* trigonal ZnHg2MgS4 (P3m1): DFT (PBEsol) Debye temperature derived from elastic moduli 214.9 K
* LaFeGe3 (I4mm), -2.25% biaxial strain in the (001) plane: SevenNet-0 (machine-learned potential) (remark: without LO-TO splitting) highest Γ-point phonon frequency 272 1/cm
* orthorhombic Ni2Al3 (Immm), +1% biaxial strain in the (100) plane: PET-MAD-S 1.6 (machine-learned potential) V/N 13.2 A^3/atom
* tetragonal InTlTe2 (I-4m2): DFT (PBEsol) formation energy per atom -0.25 eV/atom
* cubic Sc6Mg2C (Fm-3m), on the lattice of Mg2Sc6O: DFT-LDA (remark: doubtful: the average over energy may be far from the value at the Fermi level itself, and can even change the other way) density of states within about 0.2 eV of the Fermi energy 1.390 states/eV per atom
* rhombohedral MnPbF6 (R-3): DD-RSH-CAM magnetic moment per atom 0.38 μB/atom
* hexagonal InMoTiC (P63mc): HSE06 hybrid DFT formation energy per atom -0.49 eV/atom
* monoclinic Hg3AsClI2 (Pm): PET-MAD-S 1.6 (machine-learned potential) (remark: without LO-TO splitting) highest Γ-point phonon frequency 220 1/cm
* tetragonal Zn2MgSSe2 (I-4m2), +1% biaxial strain in the (100) plane: PET-OMAD-S (machine-learned potential) strain energy 1.554 meV atom⁻¹, average in-plane stress (tensile positive) 1.097 GPa
* orthorhombic BiCuSrS3 (Cmcm): MACE-MPA-0 (machine-learned potential) V/N 23.4 A^3/atom
* triclinic Bi2K2O5 (P1): DFT (PBEsol) (remark: doubtful) direction-averaged hole mass m_h (harmonic mean) 3.565 m₀
* beta-Cr2N: DFT (PBEsol) lowest optical phonon frequency at Γ (imaginary shown as negative) 174.0 1/cm
* rhombohedral GaIn3Sc3N7 (R3m), +1% biaxial strain in the (0001) plane: r2SCAN meta-GGA ε_s 64.0
* ilmenite-type ZnTiO3 (R-3): r2SCAN+D3(BJ)-ATM ε_s 23.8; vs experiment: static permittivity = 19 (ilmenite, ceramic, microwave, 10 GHz)
* tetragonal CoNbTi4 (P4/mmm): DFT (PBEsol) V/N 15.4 A^3/atom
* trigonal Ga3NAs2 (P3m1), +2.4% biaxial strain in the (10-10) plane, other dimensions held: MACE-MPA-0 (machine-learned potential) strain energy 10.93 meV atom⁻¹, average in-plane stress (tensile positive) 3.509 GPa